Crystal; Symmetry; Case; Functional; Remark; ²⁹Si Fermi contact term [MHz]; Axial spin-dipolar term b of the ²⁹Si A-tensor (A∥ = a_iso + 2b) [MHz]
4H-SiC; P63mc; C on Si's site next to S on C's site, 4H polytype, charge +1, spin 1/2, on the hexagonal site of C and the quasi-cubic site of Si, about Cs symmetry, nucleus: Si with 4 C at 1.87 to 1.89 Å, 2.61 Å from the atom with the most spin, mean of 2 alike; r2SCAN on HSE06 geometries; the isotropic part lacks core polarization; -56.0; -2.90